Simulation summary

When the surface reaction HCN_ads → CN_ads + H_ads on single-crystal Ir(111) is calculated with optB88-vdW//rev-vdW-DF2 (remark: the same calculation in rev-vdW-DF2 missed its lab check), the activation energy from the adsorbed reactant is 1.10 eV and the apparent activation energy relative to the gas-phase reactant is -0.18 eV.

When the splitting of CHCHCHCCH* into CHCHCH* and CHC* on the NiSi2(111) surface with silicon as the outermost layer is calculated with optB88-vdW//rev-vdW-DF2 (remark: the same calculation in rev-vdW-DF2 missed its lab check), the activation energy from the adsorbed reactant is 1.21 eV.

We ran RPBE//rev-vdW-DF2 on the reaction SiBr4* → SiBr3* + Br* on Si-terminated HfSi(210) (axes b < c < a) (remark: the reactant is unbound in this method, so this means little) and found that its activation energy from the adsorbed reactant is 0.23 eV.

We ran optB88-vdW//rev-vdW-DF2 on RuCl2(CO)2(ads) → RuCl2(CO)(ads) + CO(ads) on N-covered Ru(0001), initial N coverage 5.9 atoms nm⁻² (in-plane cell area 1.02 nm²) (remark: the same calculation in rev-vdW-DF2 missed its lab check on clean surfaces' barriers; the barrier may be too high, as the path starts above the reactants' lowest state; the saddle has no imaginary mode on a rigid slab) and found that its activation energy from the adsorbed reactant is 1.21 eV and its ΔETS relative to the clean surface (gas-phase reference for both) is 2.21 eV.

When Mo(acac)2* → Mo(CH3C(O)CHC(CH2)O)(acac)* + H* on Mo(321) (acac: acetylacetonate) is calculated with rev-vdW-DF2 (remark: this method missed its lab check), the activation energy from the adsorbed reactant is 0.11 eV.

We ran RPBE//rev-vdW-DF2 on SiCl3F(ads) → SiCl2F(ads) + Cl(ads) on Si-terminated PtSi(011) (axes b < a < c) (remark: the reactant is unbound in this method, so this means little) and found that its activation energy from the adsorbed reactant is 0.66 eV.

When the reaction AlCl2* → AlCl* + Cl* on Rh(111) is calculated with r2SCAN+rVV10//rev-vdW-DF2 (remark: the same calculation in rev-vdW-DF2 missed its lab check; the slab's lower magnetic state isn't used), the activation energy from the adsorbed reactant is 0.17 eV.

When AlCl3(ads) → AlCl2(ads) + Cl(ads) on Al-terminated γ-TiAl(110) is calculated with RPBE//rev-vdW-DF2, the activation energy from the adsorbed reactant is 0.25 eV and the apparent activation energy relative to the gas-phase reactant is -0.97 eV.

When the loss of one O atom from adsorbed HCO to the Ni/Si-terminated NiSi(111) surface, leaving CH* and O* is calculated with r2SCAN+rVV10//rev-vdW-DF2 (remark: the same calculation in rev-vdW-DF2 missed its lab check), the activation energy from the adsorbed reactant is 0.57 eV.

When the reaction HCl* → Cl* + H* on Si-terminated C54-TiSi2(111) is calculated with RPBE//rev-vdW-DF2, the activation energy from the adsorbed reactant is 0.22 eV and the apparent activation energy relative to the gas-phase reactant is 0.24 eV.

We ran optB88-vdW//rev-vdW-DF2 on SiHCl* → SiH* + Cl* on the Si-terminated (10-11) surface of hexagonal MoSi2 (remark: the same calculation in rev-vdW-DF2 missed its lab check; the saddle has no imaginary mode on a rigid slab; the surface itself rearranges) and found that its activation energy from the adsorbed reactant is 0.14 eV.

When the loss of one Cl atom from adsorbed Ti(NH3)Cl4 to the N/Ti-terminated TiN(100) surface, leaving Ti(NH3)Cl3* and Cl* is calculated with optB88-vdW//rev-vdW-DF2 (remark: the same calculation in rev-vdW-DF2 missed its lab check), the activation energy from the adsorbed reactant is 0.96 eV.